Computed values

CaHfGeO<sub>5</sub> (C2/c, No. 15), (001) in-plane biaxial strain of +1% / r²SCAN / static k value: 19.0
Mg<sub>4</sub>Si<sub>3</sub>GeN<sub>8</sub> (P1, No. 1), -1.2% uniaxial deformation along [010] / r²SCAN / static k value: 8.4